DFT results

CoPdCu (P4/nmm, #129) | r2SCAN | number of electrons in occupied 3d states per Co atom: 7.6 | Co 3d-band center vs. EF (occupied states): -3.13 eV | number of electrons in occupied 4d states per Pd atom: 9.4 | Pd 4d-band center vs. EF (occupied states): -3.06 eV | number of electrons in occupied 3d states per Cu atom: 9.8 | Cu 3d-band center vs. EF (occupied states): -2.55 eV